Computed values

α-cristobalite SiO2(101) with 4.9 single silanols per nm², etch step (*O)3Si(SH) + HF(g) + H2O(g) → (*O)3SiF + H2O(g) + H2S(g) (HF replacing SH, with H2O as the proton's relay), 1.63 nm² cell; HSE06-D3(BJ)//r2SCAN+rVV10 with a CCSD(T) cluster correction (remark: r2SCAN+rVV10 missed its lab check on barriers); activation barrier (from the adsorbed state) 1.44 eV; transition-state energy (relative to the separated reactants) 0.31 eV; reverse barrier (from the adsorbed products) 1.99 eV
one N atom replacing one O atom in amorphous In-Ga oxide (In:Ga atomic ratio 1:1), at an O site originally bonded to Ga at 1.82 Å, In at 2.03 Å, Ga at 2.11 Å; HSE06 hybrid DFT (remark: a learned potential made the glass; not checked against measurements, and a related check on crystals missed; a single hole may be bound too weakly; one site in one model; includes a lasting rearrangement of the glass); transition level below conduction band (+1/0) 0.50 eV; transition level below conduction band (0/-1) 0.99 eV; transition level above valence band (+1/0) 2.27 eV; transition level above valence band (0/-1) 1.78 eV
(0001) face of beta-Si3N4 bearing 6.0 NH2 and 6.0 NH species per square nanometre, C atom (in C9H24HfN3; bonded to 2 H, N and C; one of 3 alike) of the adsorbed product of the step N-H* + Hf(NEtMe)4 → N-Hf(NEtMe)3* + HNEtMe, coverage 0.67 per nm²; r2SCAN+rVV10 (remark: the product may have lower forms); bond length C-H 1.10 Å; bond length C-N 1.45 Å; bond length C-C 1.52 Å; height above the adsorbate-free surface's top heavy atom 2.9 Å
electron-impact ion-pair formation from gas-phase SnF(OH)3 yielding SnF(OH)2⁺ and OH⁻; r2SCAN-D4//ωB97X-D3(BJ) (remark: not checked against measurements); thermochemical threshold energy at 0 K 10.66 eV
amorphous gallium zinc oxide with an atomic Ga:Zn ratio of 2:1, O atom (bonded to 3 Ga at 1.83 to 2.03 Å), defect-free, quenched sample 1; HSE06 on r2SCAN geometries (remark: such values missed their lab check; a learned potential made the glass); quadrupole coupling C_Q of ¹⁷O 6.10 MHz
the gas-phase dissociative electron attachment e⁻ + Si(NMe2)(OMe)3 → Si(OMe)3⁻ + NMe2; ωB97M-V//ωB97X-D3(BJ) (remark: not checked against measurements); thermochemical threshold energy at 0 K 2.92 eV
perovskite cell of 8 BaTiO3 units with 4 of its titanium atoms replaced by tin, one quasi-random cell, stress-free, space group Cc; r2SCAN+rVV10 (remark: not checked against measurements); largest displacement of O from its ideal site 0.08 Å
2H-WS2 (P63/mmc) with P on 6.25% of the S sites (2.3×10²¹ cm⁻³), bulk layered crystal, periodic array of neutral dopants, at the undoped r2SCAN+rVV10 lattice, no spin-orbit coupling; r2SCAN on r2SCAN+rVV10 geometries (remark: not checked against measurements); shift of the valence band edge on doping (aligned at the host's cores) 0.273 eV; spectral weight kept by the valence band edge 88 %; share of the valence band edge on P 9.9 %; shift of the conduction band edge on doping (aligned at the host's cores) 0.062 eV; spectral weight kept by the conduction band edge 94 %; share of the conduction band edge on P 0.7 %
non-crystalline InGaZnO4, In atom (bonded to 6 O; 3.42 Å from the defect) at an O vacancy holding two H (charge 0; as two H on metals; the missing O was bonded to 2 In and 1 Zn; nearest metals In at 2.0 Å, In at 2.4 Å, Zn at 3.2 Å, Ga at 3.3 Å and Ga at 3.6 Å); r2SCAN meta-GGA (remark: such values missed their lab check, which had only other elements; a learned potential made the glass; the sign means little, as η is near 1); quadrupole coupling C_Q of ¹¹⁵In -250 MHz; field-gradient asymmetry η 0.98
monoclinic (P21/c) HfO2 supercell with 6.25 Al atoms per 100 cation sites and 1.56 compensating vacancies per 100 O sites, with the dopants filling consecutive cation planes stacked along [001] of the polar phase, stress-free, Hf30Al2O63 cell; DFT (PBEsol) (remark: not checked against measurements); shortest edge of the pseudocubic cell 5.085 Å; middle edge of the pseudocubic cell 5.148 Å; longest edge of the pseudocubic cell 5.267 Å
Pt3 cluster on Cu(100), lowest heaped or upright form; r2SCAN+rVV10; shortest Pt-Pt distance within the cluster 2.48 Å; shortest distance to a surface Cu atom 2.45 Å; net Bader charge on the cluster -0.89 e; net Hirshfeld spin moment on the cluster 0.9 μB; adhesion energy against the free cluster frozen in this shape (positive if bound) 7.68 eV
hydrogenated amorphous silicon carbon nitride (SiCN:H) with 39 at.% H (model composition Si36N22C28H54), reaction Si-H + H2O → Si-OH + H2 of one molecule with one Si-H bond, at one 1.48 Å bond picked for a low product, with the attacked Si bonded to 2 H, 1 N and 1 C, and the leaving H to 1 Si; transition-state theory on r2SCAN+rVV10 (remark: not checked against measurements; the glass is a bond-switching model; no tunnelling or back reaction); log10 of the prefactor in s⁻¹ (including the zero-point term, 900 °C) 11.1